Calculated properties

Pb5 S6 Sn5 Te4 [No. 8] (+1.2% biaxial strain in the (100) plane) was studied in PET-OMAD-S (machine-learned potential), where its energy relative to the unstrained cell equals 2.454 meV/atom and its mean in-plane stress, positive in tension equals 1.132 GPa. F3 Hg1 Rb1 [No. 221] (+3% biaxial strain in the (001) plane, other dimensions held) was studied in DFT-PBE (remark: doubtful), where its energy relative to the unstrained cell equals 9.910 meV/atom. Nb1 O4 V1 [No. 7] (+0.8% biaxial strain in the (001) plane) was studied in CHGNet 0.3.0 (machine-learned potential), where its energy relative to the unstrained cell equals 0.830 meV/atom and its mean in-plane stress, positive in tension equals 1.369 GPa. Ag4 Cu1 Ni1 Sn2 [No. 6] (-3.6% biaxial strain in the (001) plane) was studied in MACE-MPA-0 (machine-learned potential), where its energy relative to the unstrained cell equals 9.584 meV/atom and its mean in-plane stress, positive in tension equals -1.958 GPa. Within SevenNet-0 (machine-learned potential), PdNiGe2 [P21/c] (+1.5% biaxial strain in the (001) plane) is found to have an energy relative to the unstrained cell of 1.716 meV/atom and a mean in-plane stress, positive in tension of 1.219 GPa. Within MACE-MPA-0 (machine-learned potential), C2 Si1 Sn1 [No. 115] (-3% biaxial strain in the (110) plane) is found to have an energy relative to the unstrained cell of 18.67 meV/atom and a mean in-plane stress, positive in tension of -7.687 GPa. Within DFT-PBEsol, B1 lithium hydride (-2% biaxial strain in the (001) plane) is found to have an energy relative to the unstrained cell of 2.043 meV/atom and a mean in-plane stress, positive in tension of -2.178 GPa. Fe1 Ni1 Pt2 [No. 123] (-1% uniaxial strain along [001]) was studied in EAM (force field), where its energy relative to the unstrained cell equals 0.217 meV/atom and its uniaxial stress, positive in tension equals -0.525 GPa. C5Si [P3m1] (+1.5% biaxial strain in the (0001) plane) was studied in Tersoff (force field) (remark: doubtful: it relaxed to a cell whose proportions differ from the given one's by over 8%), where its energy relative to the unstrained cell equals 59.78 meV/atom and its mean in-plane stress, positive in tension equals 53.48 GPa. Mo1 N2 Nb1 [No. 164] (+3% uniaxial strain along [0001]) was studied in MACE-MPA-0 (machine-learned potential), where its energy relative to the unstrained cell equals 21.86 meV/atom and its uniaxial stress, positive in tension equals 22.27 GPa. Al1 Co1 Mn1 Nb1 [No. 216] (-1.5% biaxial strain in the (001) plane) was studied in PW91, where its energy relative to the unstrained cell equals 7.359 meV/atom and its mean in-plane stress, positive in tension equals -5.860 GPa. Within DFT-PBEsol, As1 Ga1 In2 P2 [No. 156] (+2% biaxial strain in the (10-10) plane) is found to have an energy relative to the unstrained cell of 7.219 meV/atom and a mean in-plane stress, positive in tension of 2.398 GPa.